DFT results

bilayer of MoSSe (S-Mo-Se from the bottom) on MoSSe (Se-Mo-S from the bottom) sliding from AbA BcB to AbA CaC stacking, at -4% biaxial strain, sites lettered from the bottom, anions in capitals; r²SCAN+rVV10 (remark: not checked against measurements); sliding barrier per area 1.621 meV/Å²; peak interlayer shear stress 457 MPa; 2D elastic constant C11 of one layer 176.9 N/m; 2D elastic constant C12 of one layer 38.7 N/m